First-principles data

When Sn$_4$InIr$_3$Ba$_2$ [P$\bar{4}$m2, No. 115] is calculated with r²SCAN, the reflectance (450 nm) is 36 %, the reflectance (550 nm) is 54 %, the reflectance (633 nm) is 60 % and the reflectance (650 nm) is 59 %.

We ran r2SCAN+rVV10 on Pa$_2$PI$_2$ [P$\bar{3}$m1, No. 164] and found that its field gradient Vzz (P) is 1.03 ×10²¹ V/m², its field gradient's asymmetry (P) is 0.00, its field gradient Vzz (I) is 3.03 ×10²¹ V/m², its field gradient's asymmetry (I) is 0.00, its quadrupole coupling size (I) is 50.4 MHz and its highest NQR line (I) is 15.1 MHz.